[DFT-HSE06] monoclinic BiNi2BP2O10 (No. 11): calculated band gap = 5.4 eV
[DFT-r2SCAN] ScRh2PdB (P4/mmm): calculated band gap = 0.0 eV
[DFT-HSE06] Ag2NiCr2S6 (C2/m): calculated band gap = 1.1 eV
[r2SCAN+U] tetragonal CuMgZnF6 (No. 102): calculated band gap = 2.8 eV
[DFT-HSE06] monoclinic LiCeO2 (No. 14): calculated band gap = 2.9 eV
[DFT-r2SCAN] cubic BaAg (No. 221): calculated band gap = 0.0 eV
[DFT-HSE06] monoclinic AgMg(SeO3)2 (No. 12): calculated band gap = 2.1 eV
[DFT-r2SCAN] monoclinic Ba8PdGa2 (No. 12): calculated band gap = 0.0 eV